## chlorine incorporated in place of oxygen in an amorphous oxide of In, Ga and Zn in the atomic ratio 5:1:6, on a threefold-coordinated O site with Zn (1.90, 1.93 Å) and In (2.09 Å) neighbors in the pristine host
HSE06 (relaxed in HSE06) results
remark: a learned potential made the glass; not checked against measurements; one site in one model; includes a lasting rearrangement of the glass
energy of reaction of ½Cl2 with the oxygen vacancy of charge 0 to give a filled site of charge +1 (Fermi level at the bottom of the conduction band, negative if energetically favourable): -2.09 eV
energy of reaction of ½Cl2 with the oxygen vacancy of charge +2 to give a filled site of charge +1 (Fermi level at the bottom of the conduction band, negative if energetically favourable): -1.87 eV

## amorphous indium gallium oxide (2:1 In:Ga) with one O replaced by N, on O site, pre-defect bond distances to Ga/In/In = 1.83/2.03/2.11 Å
HSE06 (relaxed in HSE06) results
remark: a learned potential made the glass; not checked against measurements, and a related check on crystals missed; one site in one model
energy of reaction of ½N2 with the oxygen vacancy of charge 0 to give a filled site of charge -1 (Fermi level at the bottom of the conduction band, negative if energetically favourable): 0.88 eV
energy of reaction of ½N2 with the oxygen vacancy of charge +2 to give a filled site of charge -1 (Fermi level at the bottom of the conduction band, negative if energetically favourable): 1.18 eV

## amorphous indium zinc oxide (1:2 In:Zn) with one O replaced by F, O site, d(O–Zn) = 1.92, 1.99, 2.08 Å and d(O–In) = 2.10 Å in the defect-free cell
HISS results
remark: a learned potential made the glass; not checked against measurements; one site in one model; a lower form of another sort isn't counted
energy of reaction of ½F2 with the oxygen vacancy of charge 0 to give a filled site of charge +1 (Fermi level at the bottom of the conduction band, negative if energetically favourable): -3.67 eV
energy of reaction of ½F2 with the oxygen vacancy of charge +2 to give a filled site of charge +1 (Fermi level at the bottom of the conduction band, negative if energetically favourable): -4.12 eV

## amorphous indium gallium oxide (3:1 In:Ga) with one O replaced by Cl, at an O position whose bonds to In were 2.15, 2.16, 2.17 and 2.21 Å long before the defect was created
DD-PBE0 results
remark: a learned potential made the glass; not checked against measurements; one site in one model
energy of reaction of ½Cl2 with the oxygen vacancy of charge 0 to give a filled site of charge +1 (Fermi level at the bottom of the conduction band, negative if energetically favourable): -1.12 eV
energy of reaction of ½Cl2 with the oxygen vacancy of charge +2 to give a filled site of charge +1 (Fermi level at the bottom of the conduction band, negative if energetically favourable): -1.72 eV

## F occupying the oxygen site in a-InGaZnO4, O site, original bond lengths 1.86 Å (Ga), 1.97 Å (Zn), 2.21 Å (In)
HSE06 hybrid DFT results
remark: a learned potential made the glass; not checked against measurements; one site in one model
energy of reaction of ½F2 with the oxygen vacancy of charge 0 to give a filled site of charge +1 (Fermi level at the bottom of the conduction band, negative if energetically favourable): -4.53 eV
energy of reaction of ½F2 with the oxygen vacancy of charge +2 to give a filled site of charge +1 (Fermi level at the bottom of the conduction band, negative if energetically favourable): -4.70 eV

## N on O's site in amorphous In-Ga-Zn oxide (In:Ga:Zn = 3:2:1), at an O site originally bonded to Ga at 1.86 Å, Ga at 1.95 Å, In at 2.15 Å
DD-PBE0 results
remark: a learned potential made the glass; not checked against measurements, and a related check on crystals missed; one site in one model
energy of reaction of ½N2 with the oxygen vacancy of charge 0 to give a filled site of charge -1 (Fermi level at the bottom of the conduction band, negative if energetically favourable): -0.62 eV
energy of reaction of ½N2 with the oxygen vacancy of charge +2 to give a filled site of charge -1 (Fermi level at the bottom of the conduction band, negative if energetically favourable): -0.68 eV

## fluorine incorporated in place of oxygen in an amorphous oxide of In, Ga and Zn in the atomic ratio 3:1:2, O site, original bond lengths 1.95 Å (Ga) and 2.08, 2.19, 2.27 Å (In)
HSE06 (relaxed in HSE06) results
remark: a learned potential made the glass; not checked against measurements; one site in one model
energy of reaction of ½F2 with the oxygen vacancy of charge 0 to give a filled site of charge +1 (Fermi level at the bottom of the conduction band, negative if energetically favourable): -3.26 eV
energy of reaction of ½F2 with the oxygen vacancy of charge +2 to give a filled site of charge +1 (Fermi level at the bottom of the conduction band, negative if energetically favourable): -4.65 eV

## N on O's site in amorphous In-Ga oxide (In:Ga = 1:5), at an O site originally bonded to Ga at 1.84 Å, Ga at 1.84 Å, Ga at 1.92 Å
HISS results
remark: a learned potential made the glass; not checked against measurements, and a related check on crystals missed; one site in one model
energy of reaction of ½N2 with the oxygen vacancy of charge 0 to give a filled site of charge -1 (Fermi level at the bottom of the conduction band, negative if energetically favourable): -1.84 eV
energy of reaction of ½N2 with the oxygen vacancy of charge +2 to give a filled site of charge -1 (Fermi level at the bottom of the conduction band, negative if energetically favourable): -4.55 eV

## nitrogen incorporated in place of oxygen in an amorphous oxide of In, Ga and Zn in the atomic ratio 3:1:1, on a threefold-coordinated O site with In neighbors at 2.03, 2.06 and 2.09 Å in the pristine host
HSE06 hybrid DFT results
remark: a learned potential made the glass; not checked against measurements, and a related check on crystals missed; one site in one model
energy of reaction of ½N2 with the oxygen vacancy of charge 0 to give a filled site of charge -1 (Fermi level at the bottom of the conduction band, negative if energetically favourable): 1.55 eV
energy of reaction of ½N2 with the oxygen vacancy of charge +2 to give a filled site of charge -1 (Fermi level at the bottom of the conduction band, negative if energetically favourable): 1.77 eV

## chlorine incorporated in place of oxygen in an amorphous oxide of In, Ga and Zn in the atomic ratio 1:1:2, O site, original bond lengths In–O 2.04 Å, Zn–O 2.07 Å, Zn–O 2.10 Å, In–O 2.17 Å
HSE06 hybrid DFT results
remark: a learned potential made the glass; not checked against measurements; one site in one model; includes a lasting rearrangement of the glass
energy of reaction of ½Cl2 with the oxygen vacancy of charge 0 to give a filled site of charge +1 (Fermi level at the bottom of the conduction band, negative if energetically favourable): -1.87 eV
energy of reaction of ½Cl2 with the oxygen vacancy of charge +2 to give a filled site of charge +1 (Fermi level at the bottom of the conduction band, negative if energetically favourable): -3.20 eV

## F on O's site in amorphous In-Ga-Zn oxide (In:Ga:Zn = 4:1:1), at an O site originally bonded to In at 2.08 Å, In at 2.12 Å, In at 2.13 Å
HISS results
remark: a learned potential made the glass; not checked against measurements; one site in one model
energy of reaction of ½F2 with the oxygen vacancy of charge 0 to give a filled site of charge +1 (Fermi level at the bottom of the conduction band, negative if energetically favourable): -4.77 eV
energy of reaction of ½F2 with the oxygen vacancy of charge +2 to give a filled site of charge +1 (Fermi level at the bottom of the conduction band, negative if energetically favourable): -5.20 eV

## fluorine incorporated in place of oxygen in an amorphous oxide of In, Ga and Zn in the atomic ratio 1:3:6, original local environment of the O site: 1 Ga at 1.85 Å, 2 Zn at 1.96 and 2.05 Å, 1 In at 2.63 Å
r2SCAN meta-GGA results
remark: a learned potential made the glass; not checked against measurements; one site in one model
energy of reaction of ½F2 with the oxygen vacancy of charge 0 to give a filled site of charge +1 (Fermi level at the bottom of the conduction band, negative if energetically favourable): -4.56 eV
energy of reaction of ½F2 with the oxygen vacancy of charge +2 to give a filled site of charge +1 (Fermi level at the bottom of the conduction band, negative if energetically favourable): -4.14 eV

## nitrogen incorporated in place of oxygen in an amorphous oxide of In, Ga and Zn in the atomic ratio 4:2:3, O site, original bond lengths 1.83 Å (Ga), 2.03 Å (Zn), 2.18 Å (In)
HISS results
remark: a learned potential made the glass; not checked against measurements, and a related check on crystals missed; one site in one model
energy of reaction of ½N2 with the oxygen vacancy of charge 0 to give a filled site of charge -1 (Fermi level at the bottom of the conduction band, negative if energetically favourable): -0.27 eV
energy of reaction of ½N2 with the oxygen vacancy of charge +2 to give a filled site of charge -1 (Fermi level at the bottom of the conduction band, negative if energetically favourable): -0.88 eV

## Cl on O's site in amorphous In-Ga-Zn oxide (In:Ga:Zn = 2:1:1), mean over sites
r2SCAN meta-GGA results
remark: a learned potential made the glass; not checked against measurements
energy of reaction of ½Cl2 with the oxygen vacancy of charge 0 to give a filled site of charge +1 (Fermi level at the bottom of the conduction band, negative if energetically favourable): -2.07 eV
energy of reaction of ½Cl2 with the oxygen vacancy of charge +2 to give a filled site of charge +1 (Fermi level at the bottom of the conduction band, negative if energetically favourable): -1.77 eV

## amorphous indium gallium oxide (1:2 In:Ga) with one O replaced by F, on a threefold-coordinated O site with Ga (1.94, 1.97 Å) and In (2.19 Å) neighbors in the pristine host
r2SCAN meta-GGA results
remark: a learned potential made the glass; not checked against measurements; one site in one model
energy of reaction of ½F2 with the oxygen vacancy of charge 0 to give a filled site of charge +1 (Fermi level at the bottom of the conduction band, negative if energetically favourable): -5.47 eV
energy of reaction of ½F2 with the oxygen vacancy of charge +2 to give a filled site of charge +1 (Fermi level at the bottom of the conduction band, negative if energetically favourable): -4.26 eV

## fluorine incorporated in place of oxygen in an amorphous oxide of In, Ga and Zn in the atomic ratio 10:1:1, per-site values, averaged
HSE06 hybrid DFT results
remark: a learned potential made the glass; not checked against measurements
energy of reaction of ½F2 with the oxygen vacancy of charge +2 to give a filled site of charge +1 (Fermi level at the bottom of the conduction band, negative if energetically favourable): -4.19 eV

## Cl on O's site in amorphous In-Ga oxide (In:Ga = 1:1), at an O site originally bonded to Ga at 1.85 Å, Ga at 1.88 Å, Ga at 2.04 Å
HSE06 hybrid DFT results
remark: a learned potential made the glass; not checked against measurements; one site in one model
energy of reaction of ½Cl2 with the oxygen vacancy of charge 0 to give a filled site of charge +1 (Fermi level at the bottom of the conduction band, negative if energetically favourable): -1.81 eV
energy of reaction of ½Cl2 with the oxygen vacancy of charge +2 to give a filled site of charge +1 (Fermi level at the bottom of the conduction band, negative if energetically favourable): -1.57 eV

## Cl on O's site in amorphous In-Ga-Zn oxide (In:Ga:Zn = 2:1:2), at an O site originally bonded to Zn at 1.88 Å, Ga at 2.07 Å, In at 2.16 Å, In at 2.34 Å
HSE06 (relaxed in HSE06) results
remark: a learned potential made the glass; not checked against measurements; one site in one model
energy of reaction of ½Cl2 with the oxygen vacancy of charge 0 to give a filled site of charge +1 (Fermi level at the bottom of the conduction band, negative if energetically favourable): -1.66 eV
energy of reaction of ½Cl2 with the oxygen vacancy of charge +2 to give a filled site of charge +1 (Fermi level at the bottom of the conduction band, negative if energetically favourable): -1.06 eV

## amorphous gallium zinc oxide (1:5 Ga:Zn) with one O replaced by F, O site, original bond lengths 1.82 Å (Ga) and 1.94, 2.07, 2.11 Å (Zn)
HISS results
remark: a learned potential made the glass; not checked against measurements; one site in one model
energy of reaction of ½F2 with the oxygen vacancy of charge 0 to give a filled site of charge +1 (Fermi level at the bottom of the conduction band, negative if energetically favourable): -3.93 eV
energy of reaction of ½F2 with the oxygen vacancy of charge +2 to give a filled site of charge +1 (Fermi level at the bottom of the conduction band, negative if energetically favourable): -5.42 eV

## nitrogen incorporated in place of oxygen in an amorphous oxide of In, Ga and Zn in the atomic ratio 2:3:1, on a threefold-coordinated O site with Ga (1.84, 1.85 Å) and In (2.16 Å) neighbors in the pristine host
HSE06 (relaxed in HSE06) results
remark: a learned potential made the glass; not checked against measurements, and a related check on crystals missed; one site in one model
energy of reaction of ½N2 with the oxygen vacancy of charge 0 to give a filled site of charge -1 (Fermi level at the bottom of the conduction band, negative if energetically favourable): -0.46 eV
energy of reaction of ½N2 with the oxygen vacancy of charge +2 to give a filled site of charge -1 (Fermi level at the bottom of the conduction band, negative if energetically favourable): -0.96 eV

## fluorine incorporated in place of oxygen in an amorphous oxide of In, Ga and Zn in the atomic ratio 2:1:3, at an O site originally bonded to Ga at 1.84 Å, Zn at 2.00 Å, Ga at 2.15 Å, In at 2.18 Å
r2SCAN meta-GGA results
remark: a learned potential made the glass; not checked against measurements; one site in one model
energy of reaction of ½F2 with the oxygen vacancy of charge 0 to give a filled site of charge +1 (Fermi level at the bottom of the conduction band, negative if energetically favourable): -4.80 eV
energy of reaction of ½F2 with the oxygen vacancy of charge +2 to give a filled site of charge +1 (Fermi level at the bottom of the conduction band, negative if energetically favourable): -4.14 eV

## F on O's site in amorphous In-Ga-Zn oxide (In:Ga:Zn = 1:1:4), at an O site originally bonded to Zn at 1.97 Å, Zn at 1.97 Å, In at 2.08 Å, In at 2.48 Å
DD-PBE0 results
remark: a learned potential made the glass; not checked against measurements; one site in one model
energy of reaction of ½F2 with the oxygen vacancy of charge 0 to give a filled site of charge +1 (Fermi level at the bottom of the conduction band, negative if energetically favourable): -3.74 eV
energy of reaction of ½F2 with the oxygen vacancy of charge +2 to give a filled site of charge +1 (Fermi level at the bottom of the conduction band, negative if energetically favourable): -4.83 eV

## amorphous indium zinc oxide (1:1 In:Zn) with one O replaced by F, on a threefold-coordinated O site with Zn (1.86, 1.88 Å) and In (2.07 Å) neighbors in the pristine host
r2SCAN meta-GGA results
remark: a learned potential made the glass; not checked against measurements; one site in one model
energy of reaction of ½F2 with the oxygen vacancy of charge 0 to give a filled site of charge +1 (Fermi level at the bottom of the conduction band, negative if energetically favourable): -4.40 eV
energy of reaction of ½F2 with the oxygen vacancy of charge +2 to give a filled site of charge +1 (Fermi level at the bottom of the conduction band, negative if energetically favourable): -4.79 eV

## F on O's site in amorphous In-Ga-Zn oxide (In:Ga:Zn = 5:1:3), mean over sites
HISS results
remark: a learned potential made the glass; not checked against measurements; the sites that gave a value needn't be typical
energy of reaction of ½F2 with the oxygen vacancy of charge 0 to give a filled site of charge +1 (Fermi level at the bottom of the conduction band, negative if energetically favourable): -4.80 eV
energy of reaction of ½F2 with the oxygen vacancy of charge +2 to give a filled site of charge +1 (Fermi level at the bottom of the conduction band, negative if energetically favourable): -4.88 eV

## amorphous indium zinc oxide (5:1 In:Zn) with one O replaced by F, on a threefold-coordinated O site with In neighbors at 2.04, 2.11 and 2.15 Å in the pristine host
HSE06 hybrid DFT results
remark: a learned potential made the glass; not checked against measurements; one site in one model
energy of reaction of ½F2 with the oxygen vacancy of charge 0 to give a filled site of charge +1 (Fermi level at the bottom of the conduction band, negative if energetically favourable): -4.80 eV
energy of reaction of ½F2 with the oxygen vacancy of charge +2 to give a filled site of charge +1 (Fermi level at the bottom of the conduction band, negative if energetically favourable): -4.23 eV

## nitrogen incorporated in place of oxygen in an amorphous oxide of In, Ga and Zn in the atomic ratio 1:3:2, on O site, pre-defect bond distances to Ga/In/In = 1.85/2.09/2.09 Å
DD-PBE0 results
remark: a learned potential made the glass; not checked against measurements, and a related check on crystals missed; one site in one model
energy of reaction of ½N2 with the oxygen vacancy of charge 0 to give a filled site of charge -1 (Fermi level at the bottom of the conduction band, negative if energetically favourable): 0.00 eV
energy of reaction of ½N2 with the oxygen vacancy of charge +2 to give a filled site of charge -1 (Fermi level at the bottom of the conduction band, negative if energetically favourable): -1.12 eV

## amorphous gallium zinc oxide (1:1 Ga:Zn) with one O replaced by F, on a threefold-coordinated O site with Ga (1.83, 1.84 Å) and Zn (1.98 Å) neighbors in the pristine host
HISS results
remark: a learned potential made the glass; not checked against measurements; one site in one model
energy of reaction of ½F2 with the oxygen vacancy of charge 0 to give a filled site of charge +1 (Fermi level at the bottom of the conduction band, negative if energetically favourable): -3.55 eV
energy of reaction of ½F2 with the oxygen vacancy of charge +2 to give a filled site of charge +1 (Fermi level at the bottom of the conduction band, negative if energetically favourable): -6.33 eV

## amorphous gallium zinc oxide (1:2 Ga:Zn) with one O replaced by N, on O site, pre-defect bond distances to Ga/Zn/Zn = 1.82/1.92/1.99 Å
r2SCAN meta-GGA results
remark: a learned potential made the glass; not checked against measurements, and a related check on crystals missed; one site in one model
energy of reaction of ½N2 with the oxygen vacancy of charge 0 to give a filled site of charge -1 (Fermi level at the bottom of the conduction band, negative if energetically favourable): -0.13 eV
energy of reaction of ½N2 with the oxygen vacancy of charge +2 to give a filled site of charge -1 (Fermi level at the bottom of the conduction band, negative if energetically favourable): -0.87 eV

## amorphous indium zinc oxide (1:3 In:Zn) with one O replaced by N, site: O, original bond lengths: O–Zn 1.92 and 2.15 Å, O–In 2.17 and 2.43 Å
HISS results
remark: a learned potential made the glass; not checked against measurements, and a related check on crystals missed; one site in one model; includes a lasting rearrangement of the glass
energy of reaction of ½N2 with the oxygen vacancy of charge 0 to give a filled site of charge -1 (Fermi level at the bottom of the conduction band, negative if energetically favourable): 0.24 eV
energy of reaction of ½N2 with the oxygen vacancy of charge +2 to give a filled site of charge -1 (Fermi level at the bottom of the conduction band, negative if energetically favourable): -0.19 eV

## chlorine incorporated in place of oxygen in an amorphous oxide of In, Ga and Zn in the atomic ratio 1:2:1, O site with Zn–O = 1.99 Å, In–O = 2.16, 2.23 Å and Ga–O = 2.18 Å before defect formation
DD-PBE0 results
remark: a learned potential made the glass; not checked against measurements; one site in one model
energy of reaction of ½Cl2 with the oxygen vacancy of charge 0 to give a filled site of charge +1 (Fermi level at the bottom of the conduction band, negative if energetically favourable): -1.21 eV
energy of reaction of ½Cl2 with the oxygen vacancy of charge +2 to give a filled site of charge +1 (Fermi level at the bottom of the conduction band, negative if energetically favourable): -2.86 eV

## F on O's site in amorphous In-Ga-Zn oxide (In:Ga:Zn = 1:4:1), at an O site originally bonded to Ga at 1.83 Å, Ga at 1.87 Å, Ga at 1.97 Å
HSE06 hybrid DFT results
remark: a learned potential made the glass; not checked against measurements; one site in one model
energy of reaction of ½F2 with the oxygen vacancy of charge 0 to give a filled site of charge +1 (Fermi level at the bottom of the conduction band, negative if energetically favourable): -4.30 eV
energy of reaction of ½F2 with the oxygen vacancy of charge +2 to give a filled site of charge +1 (Fermi level at the bottom of the conduction band, negative if energetically favourable): -4.99 eV

## amorphous gallium zinc oxide (2:1 Ga:Zn) with one O replaced by N, on a threefold-coordinated O site with Ga neighbors at 1.86, 1.92 and 2.02 Å in the pristine host
HSE06 hybrid DFT results
remark: a learned potential made the glass; not checked against measurements, and a related check on crystals missed; one site in one model
energy of reaction of ½N2 with the oxygen vacancy of charge 0 to give a filled site of charge -1 (Fermi level at the bottom of the conduction band, negative if energetically favourable): -0.92 eV
energy of reaction of ½N2 with the oxygen vacancy of charge +2 to give a filled site of charge -1 (Fermi level at the bottom of the conduction band, negative if energetically favourable): -1.31 eV